Calculated properties

crystal, case, theory, remark, "Franck–Condon (vertical) transition level from charge +1 to 0, above Ev of a-HfO₂ [eV]", relaxation energy after the vertical transition from charge +1 to 0 [eV], mass-weighted structural difference between the equilibrium geometries in charge states +1 and 0 [amu^½ Å]
extra O atom at an interstitial site near the amorphous HfO₂/amorphous Al₂O₃ interface, "5.1 Å inside a-Al₂O₃ from interface 2, coordinated by 2 O (q = +2) or 3 Al (q = -2)", HSE06, one site in one model; a metastable level; the glass itself may hold the carrier; the defect moves or rebonds away from this site; its depth differs with its charge; this method missed its lab check; includes rebonding, 2.76, 2.22, 12.8